DFT results

amorphous Al3O3N, reaction Al-O + NH3 → Al-NH2 + H-O of one molecule with one Al-O bond, at one 1.86 Å bond picked as typical, with the attacked Al bonded to 5 O and 1 N, and the leaving O to 3 Al at angles of 129° and 140° to the bond, at the transition state by r2SCAN+rVV10 (remark: a learned potential made the glass; other bonds change too) -> Bader charge of the attacked Al 2.46 e, Bader charge of the leaving O -1.60 e, Bader charge of the molecule's N -1.58 e, Bader charge of the transferred H 0.54 e
vitreous LaAlO3, reaction Al-O + HCl → Al-Cl + H-O of one molecule with one Al-O bond, Al–O bond length 1.76 Å (typical), attacked Al with 4 O neighbours, leaving O with 2 Al and 1 La neighbours at 120° and 134° to the bond, molecule absent by r2SCAN+rVV10 (remark: a learned potential made the glass) -> Bader charge of the attacked Al 2.46 e, Bader charge of the leaving O -1.63 e